DFT results

SiGe7 (#146)
functional: Tersoff (force field)
enthalpy of mixing ΔH_mix with respect to pure Ia-3 silicon and Ia-3 germanium: 3.702 meV atom⁻¹

Si5Ge3 (#1)
functional: rVV10
remark: doubtful: it includes the strain energy of another functional's geometry
enthalpy of mixing ΔH_mix with respect to pure Ia-3 silicon and Ia-3 germanium: 36.03 meV atom⁻¹

SiGe (#45)
functional: rVV10
remark: doubtful: it includes the strain energy of another functional's geometry
enthalpy of mixing ΔH_mix with respect to pure Ia-3 silicon and Ia-3 germanium: 41.83 meV atom⁻¹

Si3Ge (#9)
functional: PET-OMAD-S (machine-learned potential)
enthalpy of mixing ΔH_mix with respect to pure Ia-3 silicon and Ia-3 germanium: 10.30 meV atom⁻¹